First-principles data

Ba2FeTaO6 in P4/mmm, -0.8% biaxial strain in the (001) plane
functional: HSE06
remark: not the ground state
net magnetic moment μ: 0.50 μ_B/atom